Computed values

PET-OMat-S (machine-learned potential) gives Ti5Mn4Fe (space group P4/mmm) (remark: without LO-TO splitting) a highest zone-center phonon of 323 cm-1.

DFT (PBEsol) predicts that ordered PbS<sub>0.4</sub>Se<sub>0.6</sub> (space group Immm, No. 71) (remark: without LO-TO splitting) has a highest zone-center phonon of 191 cm-1.

MACE-MPA-0 (machine-learned potential) predicts that Na5Cl4Br (space group C2/m) (remark: without LO-TO splitting) has a highest zone-center phonon of 195 cm-1.

PET-OMAD-S (machine-learned potential) gives ordered Mg<sub>0.5</sub>Hg<sub>0.5</sub>S (space group Cm, No. 8) (remark: without LO-TO splitting) a highest zone-center phonon of 340 cm-1.

PET-OMAD-S (machine-learned potential) predicts that Ti<sub>3</sub>SiC (space group Pnma, No. 62) (remark: without LO-TO splitting) has a highest zone-center phonon of 637 cm-1.

SevenNet-l3i5+D3(BJ) (machine-learned potential) gives ZrSn<sub>2</sub>S<sub>2</sub>Se<sub>4</sub> (space group C2/m, No. 12) (remark: without LO-TO splitting) a highest zone-center phonon of 291 cm-1.

DFT (PBEsol) predicts that ScHfP2 (space group R-3m) (remark: without LO-TO splitting) has a highest zone-center phonon of 361 cm-1.

DFT (PBEsol) gives Mg<sub>3</sub>PtPd<sub>2</sub>Ga<sub>3</sub> (space group P-62m, No. 189) (remark: without LO-TO splitting) a highest zone-center phonon of 256 cm-1.

PET-MAD-S 1.6 (machine-learned potential) gives LaInPo<sub>2</sub> (space group Amm2, No. 38) (remark: without LO-TO splitting) a highest zone-center phonon of 142 cm-1.

DFT (PBEsol) gives ZrPtGe (space group P63mc) (remark: without LO-TO splitting) a highest zone-center phonon of 231 cm-1.

MACE-MPA-0 (machine-learned potential) predicts that NiCuAl (space group I4mm, No. 107) (remark: without LO-TO splitting) has a highest zone-center phonon of 291 cm-1.

DFT (PBEsol) gives MgHfBi (space group P4/nmm) (remark: without LO-TO splitting) a highest zone-center phonon of 229 cm-1.